Computed values

When GeP₂S₆ (R3) is calculated with r2SCAN+rVV10 and r2SCAN, the highest longitudinal piezoelectric constant e is 0.28 C m⁻², the piezoelectric coefficient d33 maximized over crystal orientation is 4.7 pC/N, the largest piezoelectric shear constant d is 9.3 pC/N, the hydrostatic d coefficient magnitude is 1.0 pC/N, the highest longitudinal piezoelectric coefficient g is 40.1 mV m/N and the highest thickness coupling coefficient k_t² is 0.6 %.

We ran DFT (r2SCAN) on CaSc2ZrO6 (R3) and found that its highest longitudinal piezoelectric constant e is 0.86 C m⁻², its piezoelectric coefficient d33 maximized over crystal orientation is 4.5 pC/N, its largest piezoelectric shear constant d is 5.1 pC/N, its hydrostatic d coefficient magnitude is 3.2 pC/N, its highest longitudinal piezoelectric coefficient g is 28.0 mV m/N and its highest thickness coupling coefficient k_t² is 2.1 %.

When Pr3Sb5O12 (I-43m) is calculated with DFT (r2SCAN), the highest longitudinal piezoelectric constant e is 0.30 C m⁻², the piezoelectric coefficient d33 maximized over crystal orientation is 3.9 pC/N, the largest piezoelectric shear constant d is 6.8 pC/N, the hydrostatic d coefficient magnitude is 0.0 pC/N, the highest longitudinal piezoelectric coefficient g is 21.9 mV m/N and the highest thickness coupling coefficient k_t² is 0.4 %.

When ZnGaAlTe₄ (I-4) is calculated with r2SCAN+rVV10 and r2SCAN, the highest longitudinal piezoelectric constant e is 0.07 C m⁻², the piezoelectric coefficient d33 maximized over crystal orientation is 1.1 pC/N, the largest piezoelectric shear constant d is 2.2 pC/N, the hydrostatic d coefficient magnitude is 0.0 pC/N, the highest longitudinal piezoelectric coefficient g is 11.8 mV m/N and the highest thickness coupling coefficient k_t² is 0.1 %.

When chalcopyrite BeGeN₂ is calculated with DFT (r2SCAN), the highest longitudinal piezoelectric constant e is 0.08 C m⁻², the piezoelectric coefficient d33 maximized over crystal orientation is 0.2 pC/N, the largest piezoelectric shear constant d is 0.5 pC/N, the hydrostatic d coefficient magnitude is 0.0 pC/N, the highest longitudinal piezoelectric coefficient g is 2.3 mV m/N and the highest thickness coupling coefficient k_t² is 0.0 %.

When BaAlRuO₆ (P312) is calculated with r2SCAN and HSE06, the highest longitudinal piezoelectric constant e is 0.22 C m⁻², the piezoelectric coefficient d33 maximized over crystal orientation is 1.9 pC/N, the largest piezoelectric shear constant d is 4.0 pC/N, the hydrostatic d coefficient magnitude is 0.0 pC/N, the highest longitudinal piezoelectric coefficient g is 13.9 mV m/N and the highest thickness coupling coefficient k_t² is 0.2 %.

When Dy₃BeCrS₇ (P6₃) is calculated with r2SCAN and HSE06, the highest longitudinal piezoelectric constant e is 0.72 C m⁻², the piezoelectric coefficient d33 maximized over crystal orientation is 6.7 pC/N, the largest piezoelectric shear constant d is 7.8 pC/N, the hydrostatic d coefficient magnitude is 3.3 pC/N, the highest longitudinal piezoelectric coefficient g is 50.1 mV m/N and the highest thickness coupling coefficient k_t² is 3.0 %.

When 4H-ZnS is calculated with DFT (r2SCAN), the highest longitudinal piezoelectric constant e is 0.16 C m⁻², the piezoelectric coefficient d33 maximized over crystal orientation is 1.7 pC/N, the largest piezoelectric shear constant d is 3.0 pC/N, the hydrostatic d coefficient magnitude is 0.3 pC/N, the highest longitudinal piezoelectric coefficient g is 22.1 mV m/N and the highest thickness coupling coefficient k_t² is 0.2 %.

We ran r2SCAN+rVV10 and r2SCAN on AgMg₂AlSe₄ (I-42m) and found that its highest longitudinal piezoelectric constant e is 0.25 C m⁻², its piezoelectric coefficient d33 maximized over crystal orientation is 5.1 pC/N, its largest piezoelectric shear constant d is 9.9 pC/N, its hydrostatic d coefficient magnitude is 0.0 pC/N, its highest longitudinal piezoelectric coefficient g is 76.8 mV m/N and its highest thickness coupling coefficient k_t² is 1.1 %.

We ran DFT (r2SCAN) on Li4Al3Si3O12Cl (P-43n) and found that its highest longitudinal piezoelectric constant e is 0.24 C m⁻², its piezoelectric coefficient d33 maximized over crystal orientation is 2.6 pC/N, its largest piezoelectric shear constant d is 4.5 pC/N, its hydrostatic d coefficient magnitude is 0.0 pC/N, its highest longitudinal piezoelectric coefficient g is 56.0 mV m/N and its highest thickness coupling coefficient k_t² is 1.0 %.

We ran DFT (r2SCAN) on Hf₂TiNi₄Sb₄ (I-42m) and found that its highest longitudinal piezoelectric constant e is 0.13 C m⁻², its piezoelectric coefficient d33 maximized over crystal orientation is 1.0 pC/N, its largest piezoelectric shear constant d is 2.0 pC/N, its hydrostatic d coefficient magnitude is 0.0 pC/N, its highest longitudinal piezoelectric coefficient g is 4.8 mV m/N and its highest thickness coupling coefficient k_t² is 0.0 %.

We ran r2SCAN+rVV10 and r2SCAN on Cu₂WTe₄ (P-42m) and found that its highest longitudinal piezoelectric constant e is 0.07 C m⁻², its piezoelectric coefficient d33 maximized over crystal orientation is 2.1 pC/N, its largest piezoelectric shear constant d is 6.7 pC/N, its hydrostatic d coefficient magnitude is 0.0 pC/N, its highest longitudinal piezoelectric coefficient g is 24.5 mV m/N and its highest thickness coupling coefficient k_t² is 0.2 %.

We ran DFT (r2SCAN) on KNaNbOF₅ (Pna2₁) and found that its highest longitudinal piezoelectric constant e is 0.15 C m⁻², its piezoelectric coefficient d33 maximized over crystal orientation is 5.6 pC/N, its largest piezoelectric shear constant d is 9.0 pC/N, its hydrostatic d coefficient magnitude is 3.5 pC/N, its highest longitudinal piezoelectric coefficient g is 108 mV m/N and its highest thickness coupling coefficient k_t² is 1.1 %.

We ran r2SCAN+U and HSE06 on FeTa₃(PO₄)₆ (R3) and found that its highest longitudinal piezoelectric constant e is 0.08 C m⁻², its piezoelectric coefficient d33 maximized over crystal orientation is 1.8 pC/N, its largest piezoelectric shear constant d is 2.5 pC/N, its hydrostatic d coefficient magnitude is 0.1 pC/N, its highest longitudinal piezoelectric coefficient g is 22.2 mV m/N and its highest thickness coupling coefficient k_t² is 0.1 %.

We ran DFT (r2SCAN) on ordered PbZr₀.₂Ti₀.₈O₃ (Cmm2) and found that its highest longitudinal piezoelectric constant e is 4.22 C m⁻², its piezoelectric coefficient d33 maximized over crystal orientation is 100 pC/N, its largest piezoelectric shear constant d is 85.3 pC/N, its hydrostatic d coefficient magnitude is 62.7 pC/N, its highest longitudinal piezoelectric coefficient g is 237 mV m/N and its highest thickness coupling coefficient k_t² is 49.2 %.

We ran DFT (r2SCAN) on Ag₂AlBSe₄ (I-4) and found that its highest longitudinal piezoelectric constant e is 0.32 C m⁻², its hydrostatic d coefficient magnitude is 0.0 pC/N and its highest transverse thin-film piezoelectric coefficient e31,f is 0.55 C m⁻².

We ran r2SCAN+U and HSE06 on PbMn(SO₄)₂ (P4₃2₁2) and found that its highest longitudinal piezoelectric constant e is 0.00 C m⁻², its piezoelectric coefficient d33 maximized over crystal orientation is 0.0 pC/N, its largest piezoelectric shear constant d is 3.4 pC/N, its hydrostatic d coefficient magnitude is 0.0 pC/N, its highest longitudinal piezoelectric coefficient g is 0.0 mV m/N and its highest thickness coupling coefficient k_t² is 0.0 %.

When HgBeS₂ (I-42d) is calculated with DFT (r2SCAN), the highest longitudinal piezoelectric constant e is 0.31 C m⁻², the piezoelectric coefficient d33 maximized over crystal orientation is 3.5 pC/N, the largest piezoelectric shear constant d is 8.1 pC/N, the hydrostatic d coefficient magnitude is 0.0 pC/N, the highest longitudinal piezoelectric coefficient g is 26.3 mV m/N and the highest thickness coupling coefficient k_t² is 0.5 %.

We ran PBEsol+U on BaEu₂PtO₅ (P-4b2) and found that its highest longitudinal piezoelectric constant e is 0.00 C m⁻², its piezoelectric coefficient d33 maximized over crystal orientation is 0.0 pC/N, its largest piezoelectric shear constant d is 0.0 pC/N, its hydrostatic d coefficient magnitude is 0.0 pC/N, its highest longitudinal piezoelectric coefficient g is 0.0 mV m/N and its highest thickness coupling coefficient k_t² is 0.0 %.

We ran DFT (r2SCAN) on monoclinic Nb₁₂WO₃₃ and found that its highest longitudinal piezoelectric constant e is 1.50 C m⁻², its piezoelectric coefficient d33 maximized over crystal orientation is 7.5 pC/N, its largest piezoelectric shear constant d is 8.7 pC/N, its hydrostatic d coefficient magnitude is 1.7 pC/N, its highest longitudinal piezoelectric coefficient g is 17.9 mV m/N and its highest thickness coupling coefficient k_t² is 1.9 %.

When ZnIn₂TeSe₃ (P1) is calculated with r2SCAN+rVV10 and r2SCAN, the highest longitudinal piezoelectric constant e is 0.29 C m⁻², the piezoelectric coefficient d33 maximized over crystal orientation is 5.0 pC/N, the largest piezoelectric shear constant d is 8.9 pC/N, the hydrostatic d coefficient magnitude is 0.6 pC/N, the highest longitudinal piezoelectric coefficient g is 51.4 mV m/N and the highest thickness coupling coefficient k_t² is 1.1 %.

When ordered Ba₀.₅Sr₀.₅CuSeF (P4mm) is calculated with DFT (r2SCAN), the highest longitudinal piezoelectric constant e is 0.10 C m⁻², the piezoelectric coefficient d33 maximized over crystal orientation is 2.1 pC/N, the largest piezoelectric shear constant d is 4.5 pC/N, the hydrostatic d coefficient magnitude is 1.5 pC/N, the highest longitudinal piezoelectric coefficient g is 18.4 mV m/N and the highest thickness coupling coefficient k_t² is 0.1 %.

We ran r2SCAN+rVV10 and r2SCAN on Ag₂CdSnSe₂S₂ (C2) and found that its highest longitudinal piezoelectric constant e is 0.35 C m⁻², its piezoelectric coefficient d33 maximized over crystal orientation is 9.8 pC/N, its largest piezoelectric shear constant d is 18.5 pC/N, its hydrostatic d coefficient magnitude is 0.0 pC/N, its highest longitudinal piezoelectric coefficient g is 95.1 mV m/N and its highest thickness coupling coefficient k_t² is 1.5 %.

When ZnInGaTeS₃ (P1) is calculated with r2SCAN+rVV10 and r2SCAN, the highest longitudinal piezoelectric constant e is 0.38 C m⁻², the piezoelectric coefficient d33 maximized over crystal orientation is 5.2 pC/N, the largest piezoelectric shear constant d is 9.6 pC/N, the hydrostatic d coefficient magnitude is 1.1 pC/N, the highest longitudinal piezoelectric coefficient g is 62.7 mV m/N and the highest thickness coupling coefficient k_t² is 1.8 %.